DFT results

Crystal	Case	Functional	Remark	Result
amorphous MoO3 surface bearing 4.1 OH groups per square nanometer, a model of the native oxide on Mo metal	reaction H2 → H* + H*, surface cell area 1.46 nm²	HSE06-D3(BJ)//r²SCAN+rVV10	not checked against measurements; one patch of a glass that a learned potential made	reaction energy (from the separated reactants to the adsorbed products, with the surface annealed) 0.84 eV
SiO2 glass with six Si atoms per OH group (represented by Si36O75H6)	reaction Si-OH + NH3 → Si-NH2 + H2O of one molecule with one Si-OH bond, single typical site, bond length 1.61 Å, target Si coordination: 4 O, leaving O coordination: 1 H and 1 Si, angle to the bond at O: 119°	rev-vdW-DF2 on r²SCAN+rVV10 geometries	the same calculation in r2SCAN+rVV10 missed its lab check on reaction energies; the glass is a bond-switching model	reaction energy (from the free gas and the empty glass, with the by-product removed to the gas, negative if favourable) 0.41 eV
amorphous Si3N4 with 4.3 NH2 and 4.3 NH per nm²	reaction [C2H3O2]* + MoO2Br2 → Br* + [C2H3O2]MoO2Br at a full inhibitor layer of acetic acid (bound by AcOH + NH2* → C2H3O2* + NH3; 4.3 per nm²), 1.16 nm² cell	rev-vdW-DF2//r²SCAN+rVV10	not checked against measurements; its edge-sharing tetrahedra may be unusually reactive; one patch of a glass that a learned potential made; the separated products may be too high; the slab has a lower form	reaction energy (from the separated reactants to the separated products) 0.55 eV
decomposition of surface-bound Al(CH3)2Cl to surface-bound Al(CH3)2 and chlorine adatom on Ni(111)	-	r²SCAN+rVV10//rev-vdW-DF2	this method puts whole depositions too far uphill; a bond is so stretched that an adsorbate may be little more than its pieces; a pose with a barely broken bond is lower	reaction energy (each species adsorbed separately) -0.17 eV